Simulation summary

1. rhombohedral RhPd3As8 (R-3, No. 148), platinum at the palladium position (Pt_Pd), site fraction 1/6: PBEsol density of states N(E) averaged over approximately E_F ± 0.4 eV 0.311 states/eV per atom
2. rhombohedral Zr3TiN (R-3m, No. 166), carbon at the nitrogen position (C_N), site fraction 1/7: GAM density of states N(E) averaged over approximately E_F ± 0.4 eV 1.007 states/eV per atom
3. tetragonal Zr3Pd2Al (P4/mmm, No. 123), tantalum at the zirconium position (Ta_Zr) (next to 4 Al, 4 Pd and 4 Zr), site fraction 1/12: AM05 density of states N(E) averaged over approximately E_F ± 0.4 eV 0.888 states/eV per atom
4. trigonal W2Mo3AlN6 (P3m1, No. 156), neutral missing tungsten atom (v_W) (site 1 of 2), supercell size: 48 atoms: r2SCAN+SOC density of states N(E) averaged over approximately E_F ± 0.4 eV 0.456 states/eV per atom
5. tetragonal bismuth oxytelluride (I4/mmm, No. 139), rhodium at the bismuth position (Rh_Bi), site fraction 1/10: r2SCAN density of states N(E) averaged over approximately E_F ± 0.4 eV 0.351 states/eV per atom, near-E_F spin polarization -16.57 %, net μ_spin per cell 1.379 Bohr magnetons, maximum site-projected spin moment 0.694 Bohr magnetons
6. orthorhombic PuRuB4 (Cmmm, No. 65), tungsten at the plutonium position (W_Pu), site fraction 1/4: HSE06 (remark: not the ground state) density of states N(E) averaged over approximately E_F ± 0.4 eV 0.200 states/eV per atom, near-E_F spin polarization -11.33 %, net μ_spin per cell 13.59 Bohr magnetons, maximum site-projected spin moment 4.302 Bohr magnetons
7. RuFeAl2 (Fm-3m): r2SCAN density of states N(E) averaged over approximately E_F ± 0.4 eV 0.921 states/eV per atom, near-E_F spin polarization -77.53 %, maximum site-projected spin moment 1.608 Bohr magnetons
8. tetragonal La2Zn3MnGe4 (P-4m2, No. 115), neutral manganese self-interstitial (Mn_i), supercell size: 30 atoms: PBEsol density of states N(E) averaged over approximately E_F ± 0.4 eV 0.449 states/eV per atom, near-E_F spin polarization -25.08 %, net μ_spin per cell 9.67 Bohr magnetons, maximum site-projected spin moment 3.212 Bohr magnetons